Computed values

DFT-PBE predicts that the (1 0 0) surface of tetragonal MnCoLuSi2 in I-4m2, #119 (5.8 Å film) has a DOS within ~0.2 eV of E_F of 0.832 states/eV per atom, a spin polarization near the Fermi level of -6.75 % and a maximum local spin moment of 2.875 μB.
rSCAN gives a thin film exposing the (001) face of Al (about 10 Å thick, with In for the outermost Al) a DOS within ~0.2 eV of E_F of 0.395 states/eV per atom.
r2SCAN+rVV10 gives a two-dimensional crystal of monoclinic PtZrSb2Br2 in Pm, #6 (2 layers) (remark: doubtful: the cells may differ in a second way, such as a distortion that only some of them made, so their differences needn't come from the stated change) a DOS within ~0.2 eV of E_F of 0.510 states/eV per atom.
PBE+D3(BJ) predicts that a two-dimensional crystal of monoclinic Sc4COCl4 in P2/m, #10 (1 layer) has a DOS within ~0.2 eV of E_F of 0.310 states/eV per atom.
DFT-PBE predicts that a two-dimensional crystal of trigonal TiS2 in P-3m1, #164 (3 layers) (remark: doubtful) has a DOS within ~0.2 eV of E_F of 0.149 states/eV per atom.
PBE+D3(BJ) predicts that trigonal Cd2AsBr in P3m1, #156 has a DOS within ~0.2 eV of E_F of 0.141 states/eV per atom.
rSCAN predicts that the (0 0 1) surface of Au (8.2 Å film) has a DOS within ~0.2 eV of E_F of 0.260 states/eV per atom.
DFT-r2SCAN gives the (0 0 1) surface of orthorhombic Ni2CoSi6 in Immm, #71 (5.7 Å film) a DOS within ~0.2 eV of E_F of 0.465 states/eV per atom.